Simulation summary

When CaZn(CO3)2 (R-3) is calculated with DFT (r2SCAN), the specific heat capacity at constant volume c_V (T = 298 K) is 0.697 J/(g K). We ran DFT (r2SCAN) on ordered chalcopyrite ZnSnP₂ and found that its specific heat capacity at constant volume c_V (T = 298 K) is 0.362 J/(g K). We ran DFT (r2SCAN) on Dy₃CuGeS₇ (P6₃, #173) and found that its specific heat capacity at constant volume c_V (T = 298 K) is 0.320 J/(g K). We ran r²SCAN+U on LiCoPO₄ (C2/c, #15) and found that its specific heat capacity at constant volume c_V (T = 298 K) is 0.732 J/(g K). We ran DFT (r2SCAN) on OsGa₃ (P4₂/mnm, #136) and found that its specific heat capacity at constant volume c_V (T = 298 K) is 0.235 J/(g K). We ran DFT (r2SCAN) on Y₂CuB₄O₁₀ (P2₁/c, #14) and found that its specific heat capacity at constant volume c_V (T = 298 K) is 0.561 J/(g K). When BiRuO₄ (Pc, #7) is calculated with DFT (r2SCAN), the specific heat capacity at constant volume c_V (T = 298 K) is 0.319 J/(g K). We ran DFT (r2SCAN) on CsK₂AuO₂ (Pnma, #62) and found that its specific heat capacity at constant volume c_V (T = 298 K) is 0.312 J/(g K).